Calculated properties

wurtzite CdS (No. 186) was studied in PBE, where its lowest Γ-point phonon frequency excluding acoustic modes (imaginary reported as negative) equals 41.20 cm⁻¹.
alpha-MgCl2 (-1.2% (0001) biaxial strain) was studied in MACE-MPA-0+D3(BJ) (machine-learned potential), where its lowest Γ-point phonon frequency excluding acoustic modes (imaginary reported as negative) equals 157.2 cm⁻¹.
Within PET-OMat-S (machine-learned potential), GaAl2Sb2As (No. 156) is found to have a lowest Γ-point phonon frequency excluding acoustic modes (imaginary reported as negative) of 44.52 cm⁻¹.
rutile FeF2 (No. 136) (+1% [001] uniaxial strain) was studied in PBEsol, where its lowest Γ-point phonon frequency excluding acoustic modes (imaginary reported as negative) equals 63.70 cm⁻¹.
Al2CS (No. 160) was studied in PET-OMAD-S (machine-learned potential), where its lowest Γ-point phonon frequency excluding acoustic modes (imaginary reported as negative) equals 148.8 cm⁻¹.
CoPtNi2 (P2/m) was studied in EAM (force field), where its lowest Γ-point phonon frequency excluding acoustic modes (imaginary reported as negative) equals 98.55 cm⁻¹.
Within Stillinger-Weber (force field), Hg8SSe4Te3 (P3m1) is found to have a lowest Γ-point phonon frequency excluding acoustic modes (imaginary reported as negative) of 15.46 cm⁻¹.
Within PBEsol, Na3CaBiSe4 (No. 215) (remark: doubtful) is found to have a lowest Γ-point phonon frequency excluding acoustic modes (imaginary reported as negative) of 38.23 cm⁻¹.
coloradoite (HgTe) (uniaxial ε_[001] = +2.4%, ε_⊥ = 0) was studied in MACE-MPA-0+D3(BJ) (machine-learned potential), where its lowest Γ-point phonon frequency excluding acoustic modes (imaginary reported as negative) equals 99.40 cm⁻¹.
ordered Ge0.875Si0.125 (No. 25) (+3% (100) biaxial strain) was studied in PET-MAD-S 1.6 (machine-learned potential), where its lowest Γ-point phonon frequency excluding acoustic modes (imaginary reported as negative) equals 75.82 cm⁻¹.
ordered Hf0.5Zr0.5N (No. 123) was studied in PW91, where its lowest Γ-point phonon frequency excluding acoustic modes (imaginary reported as negative) equals 171.4 cm⁻¹.
NiSi2 (Fm-3m) (-1.2% biaxial strain in the (001) plane) was studied in GFN1-xTB (tight binding), where its lowest Γ-point phonon frequency excluding acoustic modes (imaginary reported as negative) equals 152.4 cm⁻¹.
Within PET-OMat-S (machine-learned potential), ordered PtSi0.25Ge0.75 (No. 6) is found to have a lowest Γ-point phonon frequency excluding acoustic modes (imaginary reported as negative) of 11.18 cm⁻¹.
Within PBE+D3(BJ), AlBNP (No. 187) is found to have a lowest Γ-point phonon frequency excluding acoustic modes (imaginary reported as negative) of 51.72 cm⁻¹.
Al2Nb (No. 191) was studied in SevenNet-l3i5 (machine-learned potential), where its lowest Γ-point phonon frequency excluding acoustic modes (imaginary reported as negative) equals 163.9 cm⁻¹.
Within PBE, MgCd2SeTe2 (No. 156) is found to have a lowest Γ-point phonon frequency excluding acoustic modes (imaginary reported as negative) of 26.77 cm⁻¹.
LiNiGa2 (Fm-3m) was studied in PBEsol, where its lowest Γ-point phonon frequency excluding acoustic modes (imaginary reported as negative) equals 164.7 cm⁻¹.
Within PBEsol, AgCuSc2S4 (No. 82) is found to have a lowest Γ-point phonon frequency excluding acoustic modes (imaginary reported as negative) of 34.87 cm⁻¹.
LuSi2 (No. 191) (+1% (0001) biaxial strain) was studied in MACE-MPA-0 (machine-learned potential), where its lowest Γ-point phonon frequency excluding acoustic modes (imaginary reported as negative) equals 143.6 cm⁻¹.
ordered InAs0.5Sb0.5 (No. 156) was studied in PBEsol, where its lowest Γ-point phonon frequency excluding acoustic modes (imaginary reported as negative) equals 31.83 cm⁻¹.
Within SevenNet-0 (machine-learned potential), Sn3GeSi2N8 (No. 6) is found to have a lowest Γ-point phonon frequency excluding acoustic modes (imaginary reported as negative) of 64.74 cm⁻¹.
Mg2PbSn2S5 (I4/mmm) was studied in PET-OMat-S (machine-learned potential), where its lowest Γ-point phonon frequency excluding acoustic modes (imaginary reported as negative) equals -103.8 cm⁻¹.
Within MACE-MPA-0 (machine-learned potential), RuRhAl2 (P4/mmm) (+2% uniaxial strain along [110]) is found to have a lowest Γ-point phonon frequency excluding acoustic modes (imaginary reported as negative) of 124.9 cm⁻¹.
Within SevenNet-l3i5 (machine-learned potential), In4Al2N3As3 (Cm) is found to have a lowest Γ-point phonon frequency excluding acoustic modes (imaginary reported as negative) of 51.50 cm⁻¹.